Computed values

[r2SCAN with HSE06 band edges] rutile tin dioxide, lithium incorporated on the tin sublattice (Li_Sn), dopant-favourable growth limit, (Δμ_Li, Δμ_Sn) = (-2.83, -3.41) eV with respect to the elements (remark: not checked against measurements): energy of formation for net charge -1 with the electron chemical potential at the VBM = 7.67 eV, energy of formation for net charge -2 with the electron chemical potential at the VBM = 9.20 eV, energy of defect formation with the Fermi level at the gap centre = 6.25 eV
[hybrid DFT (HSE06)] ferroelectric lithium niobate, tungsten interstitial (W_i), chemical potentials referenced to the elemental phases (remark: a lower state may be missing; a hybrid suits this metal reservoir poorly; not checked against measurements): energy of formation for net charge +4 with the electron chemical potential at the VBM = -11.94 eV, energy of formation for net charge +1 with the electron chemical potential at the VBM = -0.03 eV, energy of formation for net charge 0 with the electron chemical potential at the VBM = 4.20 eV
[r2SCAN with HSE06 band edges] HfO2 (Pca21), Zr on Hf's site, in the growth that favours it most, with chemical potentials relative to the elements of -0.41 eV for Zr and -0.51 eV for Hf (remark: not checked against measurements): energy of formation for net charge 0 with the electron chemical potential at the VBM = 0.06 eV, energy of formation for net charge -1 with the electron chemical potential at the VBM = 5.55 eV, energy of formation for net charge -2 with the electron chemical potential at the VBM = 11.09 eV, energy of formation for net charge -3 with the electron chemical potential at the VBM = 16.56 eV, energy of formation for net charge -4 with the electron chemical potential at the VBM = 21.98 eV, energy of defect formation with the Fermi level at the gap centre = 0.06 eV
[r2SCAN with HSE06 band edges] zinc blende GeSi, ruthenium incorporated on the silicon sublattice (Ru_Si), dopant-favourable growth limit, (Δμ_Ru, Δμ_Si) = (-1.7, 0) eV with respect to the elements (remark: the defect may not keep this charge in a larger cell; not checked against measurements): energy of formation for net charge -2 with the electron chemical potential at the VBM = 5.50 eV